First-principles data

Ag_i in 4H-SiC (4H polytype, charge 0, spin 1/2, about Cs symmetry, nucleus: C with 4 Si at 1.87 to 1.96 Å and 1 Ag at 2.30 Å, 1.96 Å from the atom with the most spin, mean of 2 alike) was studied in DD-PBE0 on HSE06 geometries (remark: this charge is never the stable one), where its isotropic ¹³C hyperfine coupling a equals 25.9 MHz, its axial ¹³C hyperfine coupling b (A∥ = a + 2b) equals 3.51 MHz and its net spin on the atom (in its Voronoi cell) equals 0.039 electrons.